| formula | space group | system | functional | remark | result |
|---|---|---|---|---|---|
| filled skutterudite Co₄SnSb₁₂ | - | r²SCAN geometry | r²SCAN + Boltzmann transport with a constant mean free path | this method missed its lab check; the bands' parts of the mean Hall coefficient nearly cancel, so unequal scattering could change even its sign | ordinary RH at 295 K (low-field limit, negative if electron-like) -4.14 ×10⁻¹⁰ m³/C |
| Ta | No. 136 | diffusion of interstitial Co | DFT (r2SCAN) | not checked against measurements; activation energies built on it missed their lab check | barrier to long-range 3D migration 1.18 eV |